Computed values

We ran r2SCAN on a (010)-oriented surface of orthorhombic SnNiTe [Pmn2₁, orthorhombic] (outermost layer Te, subsurface Ni) and found that its surface energy σ is 0.63 J/m^2.
When a (100)-oriented surface of orthorhombic Sn₃Pd [Cmce, orthorhombic] (outermost layer 2 Sn, subsurface Pd) is calculated with r2SCAN, the surface energy σ is 0.39 J/m^2.
When the (010) surface of Ti3CN2 [Immm] (ending in Ti3CN2 over Ti3CN2) is calculated with r2SCAN, the surface energy σ is 1.60 J/m^2.
We ran r2SCAN on a (110)-oriented surface of tetragonal Ni₃P (outermost layer 2 Ni, subsurface NiP) and found that its surface energy σ is 1.44 J/m^2.
We ran r2SCAN on a (101̄0)-oriented surface of hexagonal PdSrAs [P6₃/mmc, hexagonal] (outermost layer a half layer of Sr, subsurface PdAs) and found that its surface energy σ is 1.19 J/m^2.
When a (210)-oriented surface of cubic ordered GaSb₀.₇₅As₀.₂₅ [P4̄3m, cubic] (outermost layer a half layer of SbAs, subsurface Ga) is calculated with r2SCAN+rVV10, the surface energy σ is 0.89 J/m^2.
We ran r2SCAN on a (100)-oriented surface of orthorhombic Ta₃GeN [Cmcm, orthorhombic] (outermost layer Ta₃GeN, subsurface Ta₃GeN) and found that its surface energy σ is 2.42 J/m^2.
When a (011)-oriented surface of orthorhombic BaF₂ [Pnma, orthorhombic] (outermost layer F, subsurface F and Ba) is calculated with r2SCAN, the surface energy σ is 0.49 J/m^2. In the lab, BaF2 (Fm-3m) shows a surface energy of 0.28 J/m² (single crystal, solid-vapour).
We ran r2SCAN on a (011)-oriented surface of triclinic CaV₂O₆·4H₂O [P1̄, triclinic] (outermost layer H, subsurface H (out of OH), OH₂ (out of O₂H₂), O (out of O₂H₂), H, O (out of OH), OH and Ca) and found that its surface energy σ is 0.31 J/m^2.
When the (0001) surface of Sr6Ga5N [R-3c] (ending in half a plane of Ga over 3 Sr) is calculated with r2SCAN, the surface energy σ is 0.94 J/m^2.
When the (100) surface of CuNbO3 [P21/c] (ending in O over CuNbO) is calculated with r2SCAN, the surface energy σ is 0.84 J/m^2.
We ran r2SCAN on the (001) surface of TiNbSn [Cmcm] (ending in TiNbSn over TiNbSn) and found that its surface energy σ is 1.77 J/m^2.
When a (110)-oriented surface of L12 AlCu₃ (outermost layer a half layer of CuAl, subsurface 2 Cu) is calculated with r2SCAN, the surface energy σ is 1.82 J/m^2.
When a (110)-oriented surface of orthorhombic Fe₃N [C222₁, orthorhombic] (outermost layer Fe, subsurface FeN) is calculated with r2SCAN, the surface energy σ is 1.65 J/m^2.
We ran r2SCAN on a (101̄1)-oriented surface of hexagonal Cu₃Pd₂Sr [P6/mmm, hexagonal] (outermost layer a half layer of Cu, subsurface Pd) and found that its surface energy σ is 1.34 J/m^2.
When the (001) surface of SrLa2Ta2N6 [I4/mmm] (ending in half a plane of Sr over 2 N) is calculated with r2SCAN (remark: The ionisation energy lies outside the usual range, so it may be wrong), the surface energy σ is 1.07 J/m^2.
We ran r2SCAN+U on a (100)-oriented surface of monoclinic CoB₂O₄ [C2/c, monoclinic] (outermost layer B, subsurface 2 O) and found that its surface energy σ is 0.42 J/m^2.
When a (100)-oriented surface of monoclinic Na₂Cu(SO₄)₂·2H₂O [P2₁/c, monoclinic] (outermost layer a half layer of CuO₂, subsurface H) is calculated with r2SCAN, the surface energy σ is 0.50 J/m^2.
We ran r2SCAN+U on a (001)-oriented surface of monoclinic VZrO₄ [P2/c, monoclinic] (outermost layer O, subsurface O and ZrV) and found that its surface energy σ is 1.47 J/m^2.
When a (101̄1)-oriented surface of delafossite RhAgO₂ [R3̄m, rhombohedral] (outermost layer a half layer of Ag, subsurface O) is calculated with r2SCAN, the surface energy σ is 1.55 J/m^2.
We ran r2SCAN+U on a (001)-oriented surface of orthorhombic Rb₂VO₈P₂ [P2₁2₁2₁, orthorhombic] (outermost layer O, subsurface O and O) and found that its surface energy σ is 0.33 J/m^2.
When a (0001)-oriented surface of rhombohedral Ge₃As₂Te₆ [R3̄m, rhombohedral] (outermost layer Te, subsurface As) is calculated with r2SCAN+rVV10, the surface energy σ is 0.17 J/m^2.
We ran r2SCAN+U on a (111)-oriented surface of orthorhombic TaFeBa₄O₈ [Cmmm, orthorhombic] (outermost layer O, subsurface 2 Ba) and found that its surface energy σ is 0.90 J/m^2.
We ran r2SCAN+U on a (111̄)-oriented surface of monoclinic SrVP₂O₈ [C2/m, monoclinic] (outermost layer O, subsurface a half layer of Sr and PO) and found that its surface energy σ is 0.90 J/m^2.